First-principles data

With HSE06, we obtain for C on O's site next to Sr on Zr's site in monoclinic ZrO2 in P21/c (charge +1, spin 1/2, on the O site with 3 Zr at a mean 2.09 Å, about C1 symmetry, nucleus: Zr with 7 O at 2.02 to 2.42 Å and 1 C at 2.77 Å, 2.77 Å from the atom with the most spin) (remark: this charge is never the stable one; the isotropic part is numerically unsure by about 3 MHz; the isotropic part lacks core polarization) an A(⁹¹Zr) principal value (smallest in magnitude) of 2.84 MHz, an A(⁹¹Zr) principal value (middle in magnitude) of 7.18 MHz and an A(⁹¹Zr) principal value (largest in magnitude) of 8.03 MHz.